{"formula": "Th2AlH4", "sg": "I4/mcm, no. 140", "case": "neutral hydrogen vacancy, 42-atom supercell, referenced to the pure elements", "xc": "optB88-vdW", "remark": "doubtful: it includes the strain energy of another functional's geometry", "defect formation enthalpy ΔHf [eV]": 0.70}
{"formula": "Ge7C", "sg": "P-43m", "case": "neutral C vacancy, 32-atom cell, C-rich", "xc": "PBE+D3(BJ)", "remark": "doubtful: it includes the strain energy of another functional's geometry", "defect formation enthalpy ΔHf [eV]": -0.63}